Calculated properties

The reaction [C6H6N]* + HfI4 → I* + [C6H6N]HfI3* at a full inhibitor layer of aniline (bound by aniline → C6H6N* + ½ H2; 2.7 per nm²) on W(110) (clean surface) (1.48 nm² cell) was studied in r2SCAN+rVV10, where its interatomic distance between the reacting hafnium and nitrogen atoms at the transition state equals 3.52 angstrom, its interatomic distance between the reacting hafnium and iodine atoms at the transition state equals 2.98 angstrom, its interatomic distance between the reacting iodine and tungsten atoms at the transition state equals 3.74 angstrom and its interatomic distance between the reacting nitrogen and tungsten atoms at the transition state equals 2.84 angstrom. The reaction N-H* + HfCl4 → N-HfCl3* + HCl at a full inhibitor layer of (3-aminopropyl)triethoxysilane (bound by APTES → SiC9H22NO3* + H*; 1.7 per nm²) on NH$_{2}$/NH-terminated amorphous Si$_{3}$N$_{4}$ (4.3 NH$_{2}$/nm², 4.3 NH/nm²) (1.16 nm² cell) was studied in r2SCAN+rVV10 (remark: one patch of a glass that a learned potential made; the reference layer relaxed to a lower form; the slab has a lower form), where its interatomic distance between the reacting hafnium and nitrogen atoms at the transition state equals 2.06 angstrom, its TS N···H distance, shorter reacting contact equals 2.56 angstrom, its TS N···H distance, longer reacting contact equals 5.03 angstrom, its interatomic distance between the reacting hafnium and chlorine atoms at the transition state equals 3.95 angstrom and its interatomic distance between the reacting hydrogen and chlorine atoms at the transition state equals 1.29 angstrom. The reaction Hf(NMe2)4 → Hf(NMe2)3* + NMe2* (Hf(NMe2)4 = tetrakis(dimethylamido)hafnium) at a full inhibitor layer of aniline (bound by aniline → C6H6N* + ½ H2; 3.0 per nm²) on bare Rh(111) (0.99 nm² cell) was studied in r2SCAN+rVV10 (remark: an unconfirmed saddle; r2SCAN+rVV10's magnetism here may be an artefact; the inhibitors move aside, over an unknown barrier), where its interatomic distance between the reacting hafnium and nitrogen atoms at the transition state equals 3.93 angstrom, its interatomic distance between the reacting hafnium and rhodium atoms at the transition state equals 5.23 angstrom and its interatomic distance between the reacting nitrogen and rhodium atoms at the transition state equals 2.89 angstrom.